DFT results

[r2SCAN] Sc4GeC2Bi in P-6m2, No. 187: density of states within about 0.4 eV of the Fermi level = 0.276 states/eV per atom
[HSE06] AlCoGe in P4/nmm, No. 129, Pb at the Ge position (Pb_{Ge}), site fraction 1/8: density of states within about 0.4 eV of the Fermi level = 0.263 states/eV per atom, spin polarisation near the Fermi level = 2.17 %, net spin moment of the cell = 5.807 μB, largest spin moment on one atom = 0.953 μB
[r2SCAN+rVV10] Ni2HfSi2 in I4/mmm, No. 139, Mo at the Ni position (Mo_{Ni}), site fraction 1/10: density of states within about 0.4 eV of the Fermi level = 0.520 states/eV per atom
[PBEsol] RhIrCa2O6 in C2/m, No. 12: density of states within about 0.4 eV of the Fermi level = 0.559 states/eV per atom, spin polarisation near the Fermi level = -2.00 %, largest spin moment on one atom = 0.088 μB, energy of mixing from CaIrO3 and CaRhO3 in the Cmcm structure = -7.081 meV/atom